When GaAlN2 (I-42d) is calculated with r²SCAN (remark: signs depend on the cell's orientation), the nonlinear optical coefficient d14 is 2.35 pm/V.
When conduction electrons in Ca₃TeS₂ (P3̄m1) is calculated with r²SCAN + SOC, the highest power factor normalised by the relaxation time at 300 K is 11 ×10¹⁰ W/(m K² s), the highest power factor normalised by the relaxation time at 600 K is 30 ×10¹⁰ W/(m K² s) and the highest power factor normalised by the relaxation time at 900 K is 51 ×10¹⁰ W/(m K² s).
When half-Heusler ZrIrAs (F-43m) is calculated with r²SCAN, the dimensionless Fröhlich coupling strength for electrons is 0.114, the polaron binding energy E_pol (electron) is 3.1 meV, the polaron-renormalized electron effective mass is 0.11 m₀, the hole polaron coupling constant (Froehlich alpha) is 0.248, the hole polaron binding energy is 6.7 meV and the polaronic hole mass is 0.52 m₀.
When Cd₃BeS₄ (P4̄3m) is calculated with r²SCAN, the most intense Raman peak is 88 cm⁻¹, the % of total integrated Raman intensity in the dominant peak is 46, the absolute Raman efficiency of the dominant peak is 570 ×10⁻⁹ per cm per sr, the total Raman scattering efficiency S is 1200 ×10⁻⁹ per cm per sr and the average high-frequency dielectric constant ε∞ is 5.42.